Computed values

trigonal Ta9Ir2Cu in P-3c1, #165 | DFT-r2SCAN | shear modulus μ 115 GPa | tensile modulus 296 GPa
rhombohedral Na9Fe4VMo5O28 in R3m, #160 | r²SCAN+U | shear modulus μ 33 GPa | tensile modulus 85 GPa
3R-CuRhO2 | r²SCAN+rVV10 | shear modulus μ 47.2 GPa | tensile modulus 131 GPa
monoclinic CrXeF6 in P21/c, #14 | r²SCAN+rVV10 | shear modulus μ 9 GPa | tensile modulus 22 GPa
tetragonal Mn2NiGe in I4/mmm, #139 | DFT-r2SCAN | shear modulus μ 64 GPa | tensile modulus 161 GPa
orthorhombic Mn2Co5Sn in Cmmm, #65 | DFT-r2SCAN | shear modulus μ 97 GPa | tensile modulus 246 GPa
cubic Fe3Co4In in Im-3m, #229 | DFT-r2SCAN | shear modulus μ 103 GPa | tensile modulus 260 GPa
tetragonal Ag(BF4)F in P4/n, #85 | r²SCAN+rVV10 | shear modulus μ 14 GPa | tensile modulus 37 GPa
triclinic CuSiF6 in P-1, #2 | r²SCAN+U | shear modulus μ 26 GPa | tensile modulus 65 GPa
Nb5Fe2Al13 in I4/m | DFT-PBEsol | shear modulus μ 90 GPa | tensile modulus 222 GPa
CoAl2 in Fm-3m | DFT-r2SCAN | shear modulus μ 55 GPa | tensile modulus 145 GPa
WReB4 in P-6m2 | DFT-r2SCAN | shear modulus μ 271 GPa | tensile modulus 642 GPa
tetragonal Cu2GaBS4 in I-42m, #121 | r²SCAN+rVV10 | shear modulus μ 49 GPa | tensile modulus 127 GPa
Sr8Co3Ga4CrAs4O12 in P-42m | DFT-r2SCAN | shear modulus μ 58 GPa | tensile modulus 145 GPa
tetragonal Mn3PtSb2 in P-4m2, #115 | DFT-r2SCAN | shear modulus μ 36 GPa | tensile modulus 94 GPa
trigonal Cr2C in P-3m1, #164 | DFT-r2SCAN | shear modulus μ 133 GPa | tensile modulus 307 GPa
orthorhombic CuSiO3 in Pmc21, #26 | r²SCAN+U | shear modulus μ 43 GPa | tensile modulus 97 GPa
orthorhombic BiVO4 in Pbcn, #60 | DFT-r2SCAN | shear modulus μ 37 GPa | tensile modulus 97 GPa
orthorhombic LuTcN3 in Pnma, #62 | DFT-r2SCAN | shear modulus μ 127.3 GPa | tensile modulus 328 GPa
trigonal WReN2 in P-3m1, #164 | DFT-r2SCAN | shear modulus μ 218 GPa | tensile modulus 552 GPa
tetragonal VMnC in P4/nmm, #129 | DFT-r2SCAN | shear modulus μ 90 GPa | tensile modulus 222 GPa
cubic Ni7Ge in Fm-3m, #225 | DFT-r2SCAN | shear modulus μ 95 GPa | tensile modulus 247 GPa
rhombohedral InSnTe in R-3m, #166 | r²SCAN+rVV10 | shear modulus μ 15 GPa | tensile modulus 38 GPa
La2HfO5 in Cmc21 | DFT-r2SCAN | shear modulus μ 62 GPa | tensile modulus 154 GPa